Computed values

formula & symmetry & system & theory & remark & E$_{vac}$ − E$_F$ [eV] \\
\hline
cubic intermetallic ScPdCuSn(110) surface & F$\bar{4}$3m & 4.5 Å film & HSEsol & - & 3.92 \\
orthorhombic intermetallic Hf$_3$Zr$_2$Mn(100) surface & Cmmm & 9.7 Å film & DFT (PBEsol) & - & 4.13 \\
intermetallic TiV$_2$ & - & thin (10$\bar{1}$0)-oriented layer, about 13 Å thick, with Zn for the outermost V & optB88-vdW & - & 3.68 \\
V3SiC & Pnma & (001) surface, 22.2 Å film & vdW-DF3-opt2 & - & 4.48 \\
intermetallic IrNi$_4$ & - & thin (100)-oriented layer, about 8 Å thick ({310} on the underlying cubic axes), with Pt for the outermost Ni & HISS & doubtful & 4.73 \\
tetragonal TaMoN (tantalum molybdenum nitride) & P4/nmm & (101) facet, 8.6 Å film & r²SCAN+SOC & - & 4.63 \\
cubic intermetallic NiBi$_2$(110) surface & Pa$\bar{3}$ & 6.9 Å film & DFT (PBEsol) & - & 4.12 \\
trigonal MoVC$_2$ (molybdenum vanadium carbide) & P$\bar{3}$m1 & (10$\bar{1}$0) facet, 5.0 Å film & DFT (PBEsol) & - & 4.46 \\